Calculated properties

At the BEEF-vdW level, the (11-20) surface of magnesium lutetium aluminum oxide MgLuAlO4 in R3m, no. 160 (d_slab = 8.4 Å) (remark: doubtful: it includes the strain energy of another functional's geometry) shows an E_surf of 1.16 J m⁻².
At the rev-vdW-DF2 level, GaIn2TeSe2 in Cm, no. 8 shows an atomic volume of 30.2 Å^3/atom.
At the r2SCAN level, the point defect Ba_Sr (9-fold site) in Sr-Mg-Zn compound Sr5MgZn2 in Fmmm, no. 69 (on 1 of 20 sublattice sites) shows a DOS near EF (about ±0.4 eV) of 1.080 states/eV per atom.
According to HSE06, the (010) surface of calcium lead sulfide CaPb4S5 in Immm, no. 71 (d_slab = 8.8 Å) has a CBM depth below vacuum of 2.96 eV.
At the rVV10 level, Ca2PbI6 in P-31m shows a formation enthalpy of -1.66 eV atom⁻¹.
According to WC, the point defect Pb_Nb (5-fold site) in tetragonal Nb4N3 (x_Pb = 25%) has a DOS near EF (about ±0.4 eV) of 0.363 states/eV per atom.
At the PBEsol level, Heusler FeCo2Ge in Fm-3m (remark: doubtful) shows a DOS spin polarization near EF of -66.27 %.
According to rVV10, the neutral point defect H_i in titanium molybdenum selenide TiMo3Se8 in P-6m2, no. 187 (36 atoms per supercell, pure elements as reference) has an energy of formation of -0.04 eV.
At the r2SCAN level, the (10-10) surface of Al3As2Sb in P63mc (10.7 Å film) shows an E_vac − E_VBM of 4.95 eV.
At the r2SCAN level, V substituting for Ti (next to 8 Ru) in Ti3Nb2Ru6Al in Pmm2 (1 in 6) (remark: doubtful: the average over energy may be far from the value at the Fermi level itself, and can even change the other way) shows a DOS near EF (about ±0.4 eV) of 0.623 states/eV per atom.
At the HSE06 level, the neutral point defect H_i in potassium barium cobalt hydride KBaCoH6 in F-43m, no. 216 (36-atom supercell) shows a computed largest spacing between adjacent energy levels near the Fermi level of 2.156 eV, a computed HOMO-LUMO gap of 1.258 eV, a total spin magnetic moment of the cell of 1 μ_B and a largest atomic spin magnetic moment of 0.786 μ_B.
According to SevenNet-0 (machine-learned potential), the point defect Ge_Pb in Th-Pb compound Th5Pb3 in P63/mcm, no. 193 (on 1 of 12 sublattice sites) has a substitutional energy of -0.86 eV.